formula  system  functional  remark  isotropic ¹⁷O hyperfine coupling [MHz]  principal ¹⁷O hyperfine value (smallest in size) [MHz]  principal ¹⁷O hyperfine value (middle in size) [MHz]  principal ¹⁷O hyperfine value (largest in size) [MHz]
low-density amorphous structure of InGaZnO4 at 5.53 grams per cubic centimetre  O atom (neighbours Ga at 2.01 Å (which has 5 O), In at 2.15 Å (7 O), In at 2.16 Å (5 O), In at 2.49 Å (4 O); 4.29 Å from the defect) at an O vacancy holding one H (charge 0; as H on metal; the missing O was bonded to 1 In, 1 Ga and 1 Zn; nearest metals Ga at 1.7 Å, Zn at 2.2 Å, In at 2.3 Å, Ga at 2.8 Å and Ga at 3.3 Å)  HSE06 on r2SCAN geometries  not checked against measurements; a learned potential made the glass; it may ionize in a larger cell; this form is never the stable one in HSE06  -85.0  -77.0  -77.0  -101
amorphous In-Ga-Zn-O (In:Ga:Zn = 1:2:1)  O atom (neighbours In at 2.11 Å (which has 5 O), Zn at 2.13 Å (5 O), In at 2.16 Å (5 O), In at 2.23 Å (6 O); 3.18 Å from the defect) at an O vacancy holding one H (charge 0; as H on metal; the missing O was bonded to 1 In, 2 Ga and 1 Zn; nearest metals Ga at 1.8 Å, In at 1.9 Å, Zn at 2.6 Å, Ga at 2.6 Å and In at 3.6 Å)  r²SCAN  not checked against measurements; a learned potential made the glass; this form is never the stable one in HSE06  -25.8  -15.6  -15.7  -46.1
amorphous InZnO_x (In/Zn = 1/5)  O atom (neighbours Zn at 1.97 Å (which has 4 O), Zn at 2.05 Å (4 O), Zn at 2.07 Å (4 O), In at 2.18 Å (3 O); 2.74 Å from the defect) at an O vacancy with one H 2.7 Å away (charge 0; as H on metal; the missing O was bonded to 1 In and 2 Zn; the metals nearest to the vacant site are In at 1.7 Å, Zn at 2.2 Å, Zn at 2.5 Å, Zn at 2.6 Å and Zn at 3.1 Å)  LAK on r2SCAN geometries  not checked against measurements; a learned potential made the glass; this form is never the stable one in HSE06  -34.3  -21.3  -21.4  -60.3
amorphous In-Ga-Zn-O (In:Ga:Zn = 1:4:1)  O atom (neighbours Ga at 1.84 Å (which has 4 O), Ga at 1.85 Å (3 O), Zn at 1.97 Å (4 O); 3.04 Å from the defect) at an O vacancy with one H 4.3 Å away (charge 0; as H on metal; the missing O was bonded to 3 Ga; the metals nearest to the vacant site are Ga at 1.7 Å, Zn at 2.0 Å, In at 2.1 Å, Ga at 3.1 Å and Zn at 3.4 Å)  r²SCAN  not checked against measurements; a learned potential made the glass; this form is never the stable one in HSE06  -47.9  -32.2  -32.7  -78.6